Calculated properties

formula, system, method, remark, "b(⁹¹Zr) (axial hf coupling, A∥ = a + 2b) [MHz]"
m-ZrO2, "complex formed by a hafnium substitutional on zirconium and a titanium substitutional on zirconium (HfZr–TiZr), charge -1, spin 1/2, about C1 symmetry, nucleus: Zr with 7 O at 2.06 to 2.29 Å, 3.43 Å from the atom with the most spin", DD-PBE0 on HSE06 geometries, hardly checked against measurements for such a metal; the isotropic part lacks core polarization, -0.28